Computed values

crystal  method  remark  result
LuNbO$_{4}$(110) (C2/c) on top of AlN(10$\bar{1}$0) (P6$_{3}$mc)  r2SCAN+rVV10  -  work of separation per unit area 2.03 J m-2; shortest nearest-neighbour distance across the interface 1.76 Å; interface dipole barrier -1.45 eV
RbErO$_{2}$(10$\bar{1}$4) (R$\bar{3}$m) on top of NaTmS$_{2}$(0001) (R$\bar{3}$m)  r2SCAN+rVV10  -  work of separation per unit area 0.694 J m-2; shortest nearest-neighbour distance across the interface 2.18 Å; interface dipole barrier 0.655 eV
PaN(110) (Fm$\bar{3}$m) on top of InAs(110) (F$\bar{4}$3m)  r2SCAN+rVV10  this method failed a lab check: work of separation  work of separation per unit area 1.69 J m-2
two-layer YTe$_{2}$Se  r2SCAN+rVV10  this method failed a lab check: work of separation  separation energy per unit area 0.390 J m-2
Pt(111) on top of Sr-terminated SrHfO$_{3}$(010) (orthorhombic perovskite type)  r2SCAN+rVV10  this method failed a lab check: a work of adhesion's change between two substrates  interface separation energy 1.09 J m-2; adhesion energy W$_{ad}$ (capped at twice the metal's surface energy) 1.09 J m-2; contact angle θ 119 degrees
P42/mnm SnO2(100) on F-43m ZnSe(110)  r2SCAN+rVV10  -  work of separation per unit area 0.555 J m-2; shortest nearest-neighbour distance across the interface 1.99 Å; interface dipole barrier 0.671 eV
I41/amd Sn(100) on P-3m1 TiSe2(0001)  r2SCAN+rVV10  -  work of separation per unit area 0.550 J m-2; shortest nearest-neighbour distance across the interface 2.90 Å; Φ(Sn) − Φ(TiSe$_{2}$) -1.40 eV
RbErO$_{2}$(0001) (R$\bar{3}$m) on top of BN(0001) (P6$_{3}$/mmc)  r2SCAN+rVV10  -  work of separation per unit area 0.193 J m-2; shortest nearest-neighbour distance across the interface 3.64 Å; interface dipole barrier -0.0495 eV
Au(110) (Fm$\bar{3}$m) on top of Ba$_{3}$MgNb$_{2}$O$_{9}$(11$\bar{2}$0) (P$\bar{3}$m1), coincidence cell 3  r2SCAN+rVV10  this method failed a lab check: work of separation  work of separation per unit area 1.06 J m-2
Imma SiB3(110) on I-42d CuGaS2(101)  r2SCAN+rVV10  -  work of separation per unit area 1.78 J m-2; shortest nearest-neighbour distance across the interface 1.87 Å; interface dipole barrier -0.996 eV
MgSe$_{2}$(100) (Pa$\bar{3}$) on top of NaBr(100) (Fm$\bar{3}$m), coincidence cell 2  r2SCAN+rVV10  -  work of separation per unit area 0.188 J m-2; shortest nearest-neighbour distance across the interface 2.92 Å; interface dipole barrier 0.355 eV
Pm-3m SrTiO3(100) on C2/m As2Te3(100)  r2SCAN+rVV10  -  work of separation per unit area 0.291 J m-2; shortest nearest-neighbour distance across the interface 2.91 Å; interface dipole barrier 0.470 eV
Cu(110) (Fm$\bar{3}$m) on top of AgAlSe$_{2}$(101) (I$\bar{4}$2d)  r2SCAN+rVV10  this method failed a lab check: work of separation  work of separation per unit area 1.59 J m-2
SnF$_{4}$(001) (I4/mmm) on top of WSe$_{2}$(0001) (P6$_{3}$/mmc), coincidence cell 2  r2SCAN+rVV10  -  work of separation per unit area 0.240 J m-2; shortest nearest-neighbour distance across the interface 3.01 Å; interface dipole barrier 1.98 eV
Ca(111) (Fm$\bar{3}$m) on top of PoO$_{2}$(111) (Fm$\bar{3}$m)  r2SCAN+rVV10  this method failed a lab check: work of separation  work of separation per unit area 9.67 J m-2
P4/mmm SrNb4O6(001) on R-3m KPrTe2(10-14)  r2SCAN+rVV10  this method failed a lab check: work of separation  work of separation per unit area 0.756 J m-2
NiSi(011) (Pnma) on top of CuCl(110) (F$\bar{4}$3m)  r2SCAN+rVV10  this method failed a lab check: work of separation  work of separation per unit area 1.31 J m-2
Im-3m Nb(100) on P63/mmc InGaO3(10-12)  r2SCAN+rVV10  this method failed a lab check: work of separation  work of separation per unit area 3.33 J m-2
Ta$_{2}$C(0001) (P$\bar{3}$m1) on top of LuMg(100) (Pm$\bar{3}$m)  r2SCAN+rVV10  -  work of separation per unit area 3.21 J m-2; shortest nearest-neighbour distance across the interface 2.89 Å; Φ(Ta$_{2}$C) − Φ(LuMg) 1.82 eV
Sn(101) (I4$_{1}$/amd) on top of Cd(0001) (P6$_{3}$/mmc)  r2SCAN+rVV10  -  work of separation per unit area 0.853 J m-2; shortest nearest-neighbour distance across the interface 3.00 Å; Φ(Sn) − Φ(Cd) 0.297 eV
Cmcm LaRh(010) on Fm-3m Fe3Si(100)  r2SCAN+rVV10  -  work of separation per unit area 2.70 J m-2; shortest nearest-neighbour distance across the interface 2.62 Å; Φ(LaRh) − Φ(Fe$_{3}$Si) -1.42 eV
PbTi$_{3}$O$_{7}$(001) (P2$_{1}$/m) on top of Sb$_{2}$Te$_{3}$(0001) (R$\bar{3}$m)  r2SCAN+rVV10  -  work of separation per unit area 0.326 J m-2; shortest nearest-neighbour distance across the interface 3.23 Å; interface dipole barrier 0.318 eV
CaAl$_{4}$O$_{7}$(100) (C2/c) on top of TiO$_{2}$(101) (P4$_{2}$/mnm)  r2SCAN+rVV10  -  work of separation per unit area 1.34 J m-2; shortest nearest-neighbour distance across the interface 1.85 Å; interface dipole barrier -0.789 eV
Im-3m Ta(100) on P-3m1 SrMg2Bi2(10-11), fit 3  r2SCAN+rVV10  this method failed a lab check: work of separation  work of separation per unit area 1.53 J m-2
SrNb$_{2}$O$_{6}$(011) (P2$_{1}$/c) on top of ZrS$_{2}$(0001) (P$\bar{3}$m1)  r2SCAN+rVV10  -  work of separation per unit area 0.342 J m-2; shortest nearest-neighbour distance across the interface 2.94 Å; interface dipole barrier -0.426 eV
Fm-3m BaTe(100) on P-1 HfZrO4(101) [baddeleyite (-101)], fit 2  r2SCAN+rVV10  -  work of separation per unit area 0.880 J m-2; shortest nearest-neighbour distance across the interface 2.52 Å; interface dipole barrier -0.274 eV
MoO$_{2}$(010) (P2$_{1}$/c) on top of VN(100) (Fm$\bar{3}$m)  r2SCAN+rVV10  -  work of separation per unit area 1.13 J m-2; shortest nearest-neighbour distance across the interface 1.86 Å; Φ(MoO$_{2}$) − Φ(VN) 2.35 eV
ThOSe(001) (P4/nmm) on top of Gd$_{3}$BiO$_{3}$(100) (C2/m)  r2SCAN+rVV10  -  work of separation per unit area 0.840 J m-2; shortest nearest-neighbour distance across the interface 2.92 Å; interface dipole barrier 1.75 eV
Im-3m Li(100) on Immm Ti3B4(001)  r2SCAN+rVV10  -  work of separation per unit area 1.53 J m-2; shortest nearest-neighbour distance across the interface 2.54 Å; Φ(Li) − Φ(Ti$_{3}$B$_{4}$) -0.774 eV
Al(100) (Fm$\bar{3}$m) on top of BaS(100) (Fm$\bar{3}$m)  r2SCAN+rVV10  this method failed a lab check: work of separation  work of separation per unit area 0.564 J m-2
I4/mmm NbPd3(001) on F-43m InAs(100)  r2SCAN+rVV10  this method failed a lab check: work of separation  work of separation per unit area 2.85 J m-2
TaTe$_{2}$(20$\bar{1}$) (C2/m) on top of K$_{2}$Se(111) (Fm$\bar{3}$m)  r2SCAN+rVV10  this method failed a lab check: work of separation  work of separation per unit area 0.283 J m-2